When tetragonal Ba2ZrO4(001)/cubic SrS(100) is calculated with r²SCAN+rVV10, the ideal work of separation (W_sep) is 1.24 J m-2, the shortest nearest-neighbor distance across the interface is 2.61 Å and the interfacial dipole energy is -1.63 eV.
We ran HSE06 + spin-orbit coupling on the GaAs0.4375Sb0.5625/Al0.875Ga0.125As0.4375Sb0.5625 heterojunction (substrate: InP(001)) and found that its conduction band offset of the second layer with respect to the first layer is 0.400 eV, its valence band offset of the first layer with respect to the second layer is 0.388 eV, its calculated energy gap of the first layer is 0.693 eV and its calculated energy gap of the second layer is 1.48 eV.
When monoclinic Pt6Si5(001)/cubic NaBr(100) is calculated with r²SCAN+rVV10 (remark: this method failed a lab check: work of separation), the ideal work of separation (W_sep) is 0.426 J m-2.
When a cubic SnTe(110)/orthorhombic BaSiN2(010) stack is calculated with r²SCAN+rVV10 with HSE06 band edges, the valence band offset of the film with respect to the substrate is 0.114 eV and the conduction band offset of the film with respect to the substrate is -3.77 eV.